Computed values

reconstructed OH-terminated amorphous InGaZnO4 after addition of HCl at 1.7 per nm², recoil ejection of GaCl from the surface, GaCl given 9.045 eV along the outward surface normal as one unit, bound by 3 Ga-O bonds, Ga 1.71 Å beneath the top atom, 1.16 nm² cell, T = 0 K, one MD run, leaving fragment counted as the kicked atoms and any ligands that stayed on them, without those that detached
functional: r2SCAN molecular dynamics
remark: may be off, as the trajectory didn't conserve energy well; a learned potential made the glass
peak force opposing the fragment's departure: 5.02 eV/Å
fragment rise at F_max: 1.10 Å

monoclinic HfO2(-111), initially bare, with O replaced by 2 Cl at 5.3 per nm², recoil ejection of HfCl3 from the surface, HfCl3 given 1.694 eV along the outward surface normal as one unit, bound by 3 Hf-Cl bonds, Hf 1.59 Å beneath the top atom, 1.31 nm² cell, T = 0 K, one MD run, leaving fragment counted as the kicked atoms and any ligands that stayed on them, without those that detached
functional: r2SCAN molecular dynamics
remark: may be off, as the trajectory didn't conserve energy well
peak force opposing the fragment's departure: 2.28 eV/Å
fragment rise at F_max: 0.69 Å